First-principles data

V_O in amorphous In-Ga-Zn-O (In:Ga:Zn = 5:1:6 at. ratio), N = 162 atoms, sample 4, E_F − E_CBM = 0, with respect to ½O2 by r2SCAN (remark: a learned potential made the glass; not checked against measurements) => lowest formation energy plus long-range migration barrier (charge +2) 3.22 eV